DFT results

compound	system	theory	remark	result
amorphous SiO2 with 4.1 F per nm²	reaction F* + Hf(MeCp)2Me(OMe) → OMe* + Hf(MeCp)2MeF (Hf(MeCp)2Me(OMe) = methoxo(methyl)bis(methylcyclopentadienyl)hafnium), 1.45 nm² cell	optB88-vdW//r2SCAN+rVV10	r2SCAN+rVV10 missed its lab check on barriers; a higher saddle may lie on the way; an unconfirmed saddle; one patch of a glass that a learned potential made; the slab has a lower form	transition-state energy (relative to the separated reactants) -0.40 eV
TiN (100), bare	reaction Mo(CO)6 → MoC6O6* (in which its C bonds to the surface's N), A = 1.16 nm² per cell	r2SCAN+rVV10	not checked against measurements	reaction energy (from the separated reactants to the adsorbed products) -1.42 eV
bare (110) face of tungsten	reaction Hf(NMe2)4 → Hf(NMe2)3* + NMe2* (Hf(NMe2)4 = tetrakis(dimethylamido)hafnium) at a full inhibitor layer of acetone (bound by acetone → C3H5O* + ½ H2; 4.7 per nm²), less one molecule per cell,, A = 1.48 nm² per cell	rev-vdW-DF2//r2SCAN+rVV10	not checked against measurements	reaction energy (from the separated reactants to the adsorbed products) -0.19 eV
(0001) face of beta-Si3N4 carrying 6.0 silicon-hydrogen bonds and 6.0 NH groups per square nanometre	reaction Si-H* + Ru(EtCp)2 → Si-Ru(EtCp)* + EtCpH (Ru(EtCp)2 = bis(ethylcyclopentadienyl)ruthenium), 10 Pa gas pressure, 1.50 nm² cell	transition-state theory on rev-vdW-DF2//r2SCAN+rVV10	this method missed its lab check on sticking probabilities	Arrhenius activation energy of the reaction from the adsorbed state (250 °C) 2.52 eV; log10 of the rate constant of the reaction from the adsorbed state in s⁻¹ (250 °C) -11.8; log10 of the reverse rate constant in s⁻¹ (250 °C) 8.8; log10 of the reaction probability per collision (250 °C) -23.6
bare (111) face of copper	reaction Co(CO)3(NO) → Co(CO)3* + NO* at a full inhibitor layer of butanethiol (bound by BuSH → C4H9S* + ½ H2; 6.1 per nm²), 10 Pa gas pressure, 1.48 nm² cell	transition-state theory on optB88-vdW//r2SCAN+rVV10	not checked against measurements; from a constrained structure, not a true saddle; the final products' energy is unknown; the inhibitors move aside, over an unknown barrier; with estimated vibrations	log10 of the net rate per site in s⁻¹, ignoring competing reactions (150 °C) -39.2; log10 of the net rate per site in s⁻¹, ignoring competing reactions (250 °C) -31.8; log10 of the net rate per site in s⁻¹, ignoring competing reactions (350 °C) -26.8
H-covered Ru(0001) (1 ML, fcc sites)	tetrakis(dimethylamido)hafnium adsorbed, A = 1.01 nm² per cell	r2SCAN+rVV10	-	change in the cell's dipole moment on adsorption (positive if its positive end points outward) 0.55 e Å; change in work function on adsorption -0.98 eV; zero-point correction to the adsorption energy 0.04 eV; harmonic entropy of adsorption (250 °C, 1 bar) -236 J/(mol K)
aminated monoclinic HfO2(001), with 3.8 bridging NH2 and 3.8 bridging OH per nm²	reaction O-H* + Ru(EtCp)2 → O-Ru(EtCp)* + EtCpH (Ru(EtCp)2 = bis(ethylcyclopentadienyl)ruthenium), 1.06 nm² cell, gas at 10 Pa	transition-state theory on r2SCAN+rVV10	this method missed its lab check on sticking probabilities; a higher saddle may lie on the way; crowded by its periodic images; the slab has a lower form	Arrhenius activation energy of the reaction from the adsorbed state (250 °C) 2.22 eV; log10 of the prefactor of the reaction from the adsorbed state in s⁻¹ (250 °C) 13.2; log10 of the rate constant of the reaction from the adsorbed state in s⁻¹ (250 °C) -8.2; log10 of the reverse rate constant in s⁻¹ (250 °C) 6.8; log10 of the reaction probability per collision (250 °C) -17.6
amorphous MoO3 with 4.1 OH per nm² (a model of molybdenum's native oxide), carrying the product of O-H* + Ru(acac)2(CO)2 → O-Ru(acac)(CO)2* + Hacac	H2 adsorbed, 10 Pa gas pressure, 1.46 nm² cell	transition-state theory on HSE06-D3(BJ)//r2SCAN+rVV10	not checked against measurements; one patch of a glass that a learned potential made; the precursor's own reaction is doubtful	log10 of the equilibrium fractional coverage by the intact molecule, ignoring reactions (250 °C) -7.6
bare (110) face of molybdenum	reaction Mo(CO)6 → Mo(CO)5* + CO* at a full inhibitor layer of butanethiol (bound by BuSH → C4H9S* + ½ H2; 5.9 per nm²), less one molecule per cell,, 10 Pa gas pressure, 1.54 nm² cell	transition-state theory on r2SCAN+rVV10	not checked against measurements; from a constrained structure, not a true saddle; the inhibitors move aside, over an unknown barrier; the top may be a constrained point on the way into the layer; the top of the way in, as none of the reaction's own was located; with estimated vibrations	Arrhenius activation energy of the reaction from the adsorbed state (250 °C) 1.76 eV; log10 of the prefactor of the reaction from the adsorbed state in s⁻¹ (250 °C) 12.1; log10 of the rate constant of the reaction from the adsorbed state in s⁻¹ (250 °C) -4.9; log10 of the reverse rate constant in s⁻¹ (250 °C) -14.7; log10 of the reaction probability per collision (250 °C) -17.5
(0001) facet of wurtzite-type ZnO bearing 5.6 bridging hydroxyl (OH) groups per square nanometer	reaction O-H* + MoCl5 → O-MoCl4* + HCl, 10 Pa gas pressure, 1.08 nm² cell	transition-state theory on HSE06-D3(BJ)//r2SCAN+rVV10	r2SCAN+rVV10 missed its lab check on sticking probabilities; a higher saddle may lie on the way; includes a rearrangement of the surface; the polar slab has an unscreened field; the saddle may be that of another motion; with estimated vibrations	log10 of the net rate per site in s⁻¹, ignoring competing reactions (150 °C) -6.9; log10 of the net rate per site in s⁻¹, ignoring competing reactions (250 °C) -3.0; log10 of the net rate per site in s⁻¹, ignoring competing reactions (350 °C) -0.4; log10 of the net rate per site in s⁻¹, ignoring competing reactions (450 °C) 1.5
native cobalt oxide, modelled as wurtzite CoO(0001) with 5.7 bridging OH/nm²	MoO2Cl2 adsorbed on a full inhibitor layer of acetylacetone (enol) (bound by Hacac + OH* → C5H7O2* + H2O; 2.8 per nm²), less one molecule per cell,, A = 1.40 nm² per cell	transition-state theory on rev-vdW-DF2//r2SCAN+rVV10	not checked against measurements; this method nearly closes the oxide's gap; with estimated vibrations	Arrhenius activation energy of molecular desorption (400 °C) 2.90 eV; log10 of the rate constant of molecular desorption in s⁻¹ (250 °C) -10.2; log10 of the rate constant of molecular desorption in s⁻¹ (400 °C) -4.0; log10 of the rate constant of molecular desorption in s⁻¹ (550 °C) 0.0
4H-SiC(0001), with one H on each top Si atom	reaction Si-H* + Ru(PhEt)(Et-chd) → Si-Ru(PhEt)(Et-chd·H)* (Ru(PhEt)(Et-chd) = (1-ethyl-1,4-cyclohexadiene)(ethylbenzene)ruthenium), 0.98 nm² cell	r2SCAN+rVV10	not checked against measurements; on the hexagonally stacked one of this polytype's two terraces	reaction energy (from the separated reactants to the adsorbed products, with the surface annealed) 0.58 eV